## amorphous indium gallium oxide with an atomic In:Ga ratio of 1:2, O atom (bonded to 3 In and 1 Ga; to 2 In and 1 Ga without the defect; 2.42 Å from the defect) at interstitial H (charge -1; as a hydroxyl; nearest metals Ga at 2.3 Å, Ga at 2.5 Å, In at 2.5 Å, Ga at 2.9 Å and In at 3.0 Å)
LAK on r2SCAN geometries results
remark: such values missed their lab check; a learned potential made the glass; metals trap two of the electrons, and in HSE06 such forms are almost never as stable as charge +1; includes a lasting rearrangement of the glass
C_Q (e²qQ/h) of ¹⁷O: -3.84 MHz

## amorphous indium gallium oxide with an atomic In:Ga ratio of 1:5, O atom (bonded to 3 In and 1 Ga; 3.05 Å from the defect) at interstitial H (charge +1; as a hydroxyl; nearest metals Ga at 2.4 Å, Ga at 2.6 Å, Ga at 2.7 Å, In at 2.8 Å and In at 2.9 Å)
DFT (r2SCAN) results
remark: such values missed their lab check; a learned potential made the glass
C_Q (e²qQ/h) of ¹⁷O: 2.51 MHz
electric field gradient asymmetry parameter: 0.81